Calculated properties

LaAsTe(101) [No. 62] by r²SCAN+rVV10 => semilocal ionisation energy 4.09 eV, semilocal electron affinity 3.86 eV
AgGa5Se8(102) [No. 111] by r²SCAN+rVV10 (remark: from the mean of two unlike faces) => semilocal ionisation energy 5.54 eV, semilocal electron affinity 4.64 eV
AlAsO3 [Pnma], (111) surface by r²SCAN+rVV10 (remark: from the mean of two faces 0.8 eV apart) => semilocal ionisation energy 5.84 eV, semilocal electron affinity 1.74 eV
inverse trirutile Cr2WO6(110) [No. 136], atoms: relaxed in HSE06, against: GaAs by r2SCAN meta-GGA => semilocal ionisation energy 6.73 eV, semilocal electron affinity 5.53 eV